{"compound": "Ti6Al3C2N", "space_group": "P6322", "system": "+1.5% biaxial strain in the (0001) plane, other dimensions held", "method": "MGGAC", "DOS within ~0.4 eV of EF [states/eV per atom]": 0.375}